{"formula": "La2Co4B2SiGe", "sg": "Amm2, #38", "xc": "rev-vdW-DF2", "remark": "doubtful: it includes the strain energy of another functional's geometry", "excess enthalpy over a mechanical mixture of I4mm LaCo2BGe and I4mm LaCo2BSi [meV/atom]": 1.813}